DFT results

a-InGaZnO4 (cooling rate 3 K/ps), O atom (bonded to 2 In and 2 Zn at 1.99 to 2.15 Å), defect-free, melt-quenched sample 7; LAK on r2SCAN geometries (remark: such values missed their lab check; a learned potential made the glass); NQCC C_Q for ¹⁷O: 2.42 MHz